| formula | system | functional | remark | result |
|---|---|---|---|---|
| elementary step AlH2* + * → AlH* + H* on θ-CuAl2(001) with Al termination | - | harmonic transition-state theory on r2SCAN+rVV10//rev-vdW-DF2 | the same calculation in rev-vdW-DF2 missed its lab check on barriers; the saddle is mainly another motion than the bond's breaking | 200 °C forward rate constant, log10(k/s⁻¹) 8.3; 300 °C forward rate constant, log10(k/s⁻¹) 9.2; 400 °C forward rate constant, log10(k/s⁻¹) 9.8; log10 k_b (s⁻¹ per site, unit coverages) at 300 °C 11.1 |
| reaction CH* → C* + H* on Al/Sc-terminated Al3Sc(111) precovered with 14.6 N per nm² | 1.16 nm² surface supercell | harmonic transition-state theory on r2SCAN+rVV10//rev-vdW-DF2 | the same calculation in rev-vdW-DF2 missed its lab check on clean surfaces' barriers; the surface itself rearranges; the layer rearranges into a lower form than its reference; the layer has a lower arrangement that the search missed; the barrier may be too high, as the path starts above the reactants' lowest state; counts from the reactant's rearranged layer; may include a further rebuilding of the surface | 200 °C forward rate constant, log10(k/s⁻¹) -6.3; 300 °C forward rate constant, log10(k/s⁻¹) -2.8; 400 °C forward rate constant, log10(k/s⁻¹) -0.4 |
| reaction Co(Cp)* + H* → Co* + CpH* on Si-terminated CoSi2(111) | - | harmonic transition-state theory on rev-vdW-DF2 | this method missed its lab check on barriers; the saddle is only one stage's, and another may be higher; DFT didn't follow the whole path | log10 of the site-normalized forward rate constant in s⁻¹ at unit coverages, 200 °C -8.2; log10 of the site-normalized forward rate constant in s⁻¹ at unit coverages, 300 °C -4.6; log10 of the site-normalized forward rate constant in s⁻¹ at unit coverages, 400 °C -2.1; log10 k_b (s⁻¹ per site, unit coverages) at 300 °C 6.2 |
| surface reaction AlH2F_ads → AlHF_ads + H_ads on single-crystal Mo(110) | - | harmonic transition-state theory on optB88-vdW//rev-vdW-DF2 | the same calculation in rev-vdW-DF2 missed its lab check on barriers | 200 °C forward rate constant, log10(k/s⁻¹) 12.6; 300 °C forward rate constant, log10(k/s⁻¹) 12.6; 400 °C forward rate constant, log10(k/s⁻¹) 12.6; log10 k_b (s⁻¹ per site, unit coverages) at 300 °C 11.4; log10 of the probability of reaction per surface impingement from the gas at 300 °C 0.0 |
| CCHCHCHC(C)CHC* → CCHC(C)CHCHCC* + H* on Ru(0001) precovered with 3.9 O/nm² | 1.02 nm² surface supercell | harmonic transition-state theory on optB88-vdW//rev-vdW-DF2 | the same calculation in rev-vdW-DF2 missed its lab check on clean surfaces' barriers | 200 °C forward rate constant, log10(k/s⁻¹) -3.5; 300 °C forward rate constant, log10(k/s⁻¹) -0.5; 400 °C forward rate constant, log10(k/s⁻¹) 1.6 |
| SiF2I* → SiFI* + F* on the Ni/Si-terminated NiSi(010) surface (lattice parameters b < a < c) | - | harmonic transition-state theory on r2SCAN+rVV10//rev-vdW-DF2 | the same calculation in rev-vdW-DF2 missed its lab check on barriers | 200 °C forward rate constant, log10(k/s⁻¹) 8.0; 300 °C forward rate constant, log10(k/s⁻¹) 8.8; 400 °C forward rate constant, log10(k/s⁻¹) 9.4; log10 k_b (s⁻¹ per site, unit coverages) at 300 °C 2.1 |
| CCN(ads) → CN(ads) + C(ads) on Ir(111) | - | harmonic transition-state theory on optB88-vdW//rev-vdW-DF2 | the same calculation in rev-vdW-DF2 missed its lab check on barriers | 200 °C forward rate constant, log10(k/s⁻¹) -0.3; 300 °C forward rate constant, log10(k/s⁻¹) 2.0; 400 °C forward rate constant, log10(k/s⁻¹) 3.6; log10 k_b (s⁻¹ per site, unit coverages) at 300 °C 4.1 |
| reaction Mo((CH3)3CN)* → Mo* + (CH3)3CN* on Si-terminated hexagonal MoSi2(10-11) | - | harmonic transition-state theory on optB88-vdW//rev-vdW-DF2 | the same calculation in rev-vdW-DF2 missed its lab check on barriers; the saddle has no imaginary mode on a rigid slab; the barrier may be too low, as DFT didn't follow the whole path | 200 °C forward rate constant, log10(k/s⁻¹) 0.9; 300 °C forward rate constant, log10(k/s⁻¹) 3.0; 400 °C forward rate constant, log10(k/s⁻¹) 4.4; log10 k_b (s⁻¹ per site, unit coverages) at 300 °C 6.5 |
| surface reaction NH2* + O* ⟶ NH* + OH* on the Co(0001) slab | - | harmonic transition-state theory on r2SCAN+rVV10//rev-vdW-DF2 | the same calculation in rev-vdW-DF2 missed its lab check on barriers | log10 of the site-normalized forward rate constant in s⁻¹ at unit coverages, 200 °C 7.0; log10 of the site-normalized forward rate constant in s⁻¹ at unit coverages, 300 °C 8.0; log10 of the site-normalized forward rate constant in s⁻¹ at unit coverages, 400 °C 8.8; log10 k_b (s⁻¹ per site, unit coverages) at 300 °C 6.2 |
| RhH* + H* -> Rh* + H2* on rhodium(111) | - | harmonic transition-state theory on r2SCAN+rVV10//rev-vdW-DF2 | the same calculation in rev-vdW-DF2 missed its lab check on barriers; the slab's lower magnetic state isn't used | log10 of the site-normalized forward rate constant in s⁻¹ at unit coverages, 200 °C 6.3; log10 of the site-normalized forward rate constant in s⁻¹ at unit coverages, 300 °C 7.7; log10 of the site-normalized forward rate constant in s⁻¹ at unit coverages, 400 °C 8.7; log10 k_b (s⁻¹ per site, unit coverages) at 300 °C 12.8 |
| dissociative step CoI → Co + I with all species adsorbed on Co/Si-terminated CoSi(100) | - | harmonic transition-state theory on optB88-vdW//rev-vdW-DF2 | the same calculation in rev-vdW-DF2 missed its lab check on barriers | 200 °C forward rate constant, log10(k/s⁻¹) 4.0; 300 °C forward rate constant, log10(k/s⁻¹) 5.4; 400 °C forward rate constant, log10(k/s⁻¹) 6.5; log10 k_b (s⁻¹ per site, unit coverages) at 300 °C 11.9 |
| the reaction H2O* + Cl* → HCl* + OH* on Al/Ir-terminated IrAl(110) | - | harmonic transition-state theory on RPBE//rev-vdW-DF2 | no saddle, and the path may rise further | log10 of the site-normalized forward rate constant in s⁻¹ at unit coverages, 200 °C 2.3; log10 of the site-normalized forward rate constant in s⁻¹ at unit coverages, 300 °C 3.9; log10 of the site-normalized forward rate constant in s⁻¹ at unit coverages, 400 °C 5.0; log10 k_b (s⁻¹ per site, unit coverages) at 300 °C 9.1 |
| the reaction cyclo[C(CHCH2)CHCHCHCH]* → cyclo[C(CHCH2)CCHCHCH]* + H* on Si-terminated IrSi(011) (axes b < a < c) | - | harmonic transition-state theory on optB88-vdW//rev-vdW-DF2 | the same calculation in rev-vdW-DF2 missed its lab check on barriers | 200 °C forward rate constant, log10(k/s⁻¹) 2.7; 300 °C forward rate constant, log10(k/s⁻¹) 4.6; 400 °C forward rate constant, log10(k/s⁻¹) 5.9; log10 k_b (s⁻¹ per site, unit coverages) at 300 °C 5.4 |
| the reaction Hacac* → acac* + H* on Al/Rh-terminated RhAl(110) | Hacac: acetylacetone (enol), acac: acetylacetonate | harmonic transition-state theory on optB88-vdW//rev-vdW-DF2 | the same calculation in rev-vdW-DF2 missed its lab check on barriers | 200 °C forward rate constant, log10(k/s⁻¹) 10.1; 300 °C forward rate constant, log10(k/s⁻¹) 10.7; 400 °C forward rate constant, log10(k/s⁻¹) 11.2; log10 k_b (s⁻¹ per site, unit coverages) at 300 °C 3.7; log10 of the probability of reaction per surface impingement from the gas at 300 °C 0.0 |
| reaction Ti(CH3CH(CH3)O)* → Ti* + CH3CH(CH3)O* on Si-terminated C49-TiSi2(021) (axes a < c < b) | - | harmonic transition-state theory on r2SCAN+rVV10//rev-vdW-DF2 | the same calculation in rev-vdW-DF2 missed its lab check on barriers; the saddle has no imaginary mode on a rigid slab | 200 °C forward rate constant, log10(k/s⁻¹) -5.6; 300 °C forward rate constant, log10(k/s⁻¹) -2.6; 400 °C forward rate constant, log10(k/s⁻¹) -0.5; log10 k_b (s⁻¹ per site, unit coverages) at 300 °C 1.6 |
| surface reaction C2H4_ads → CH2CH_ads + H_ads on single-crystal Pt(111) | - | harmonic transition-state theory on RPBE//rev-vdW-DF2 | - | 200 °C forward rate constant, log10(k/s⁻¹) 4.8; 300 °C forward rate constant, log10(k/s⁻¹) 6.2; 400 °C forward rate constant, log10(k/s⁻¹) 7.2; log10 k_b (s⁻¹ per site, unit coverages) at 300 °C 6.9; log10 of the probability of reaction per surface impingement from the gas at 300 °C -5.0 |
| surface reaction CHNH_ads → CH_ads + NH_ads on Mo3Si(110), Si termination | - | harmonic transition-state theory on RPBE//rev-vdW-DF2 | - | 200 °C forward rate constant, log10(k/s⁻¹) 3.7; 300 °C forward rate constant, log10(k/s⁻¹) 5.4; 400 °C forward rate constant, log10(k/s⁻¹) 6.6; log10 k_b (s⁻¹ per site, unit coverages) at 300 °C 2.2 |
| BC_ad → B_ad + C_ad on TaSi2(10-12) (Si termination) | - | harmonic transition-state theory on rev-vdW-DF2 | this method missed its lab check on barriers | 200 °C forward rate constant, log10(k/s⁻¹) -3.2; 300 °C forward rate constant, log10(k/s⁻¹) -0.4; 400 °C forward rate constant, log10(k/s⁻¹) 1.6 |
| Mo(CO)3* → Mo(CO)2* + CO* on the Mo/N-terminated β-Mo2N(001) surface | - | harmonic transition-state theory on r2SCAN+rVV10//rev-vdW-DF2 | the same calculation in rev-vdW-DF2 missed its lab check on barriers; the saddle has no imaginary mode on a rigid slab | 200 °C forward rate constant, log10(k/s⁻¹) 10.2; 300 °C forward rate constant, log10(k/s⁻¹) 10.6; 400 °C forward rate constant, log10(k/s⁻¹) 11.0 |
| surface reaction CH2C(C)CH2_ads → CH2CC_ads + CH2_ads on Al3Ta(110), Al termination | - | harmonic transition-state theory on RPBE//rev-vdW-DF2 | - | 200 °C forward rate constant, log10(k/s⁻¹) -1.5; 300 °C forward rate constant, log10(k/s⁻¹) 1.1; 400 °C forward rate constant, log10(k/s⁻¹) 2.9; log10 k_b (s⁻¹ per site, unit coverages) at 300 °C 3.8 |